{"compound": "alpha-CuInSe2(110)", "system": "4.1 Å film", "method": "HSEsol", "computed minimum vertical band gap [eV]": 2.007, "experiment": "bulk CuInSe2 (chalcopyrite, I-42d): band gap = 0.98 eV"}
{"compound": "InGa5S6", "system": "ultrathin sheet", "method": "PW91", "remark": "doubtful", "electron affinity [eV]": 3.87}
{"compound": "orthorhombic MnCoB2", "space_group": "No. 26", "method": "DFT (PBEsol)", "ρ_calc [g/cm3]": 7.199, "average nearest-neighbour interatomic distance [Å]": 1.955, "lattice parameter a [Å]": 2.998, "lattice parameter b [Å]": 3.952, "length of lattice vector c [Å]": 5.276, "average nearest-neighbor distance around Co (CN = 7) [Å]": 2.119}
{"compound": "GeSi2N4", "space_group": "Pm", "method": "HSE06@PBE", "computed energy band gap [eV]": 5.21}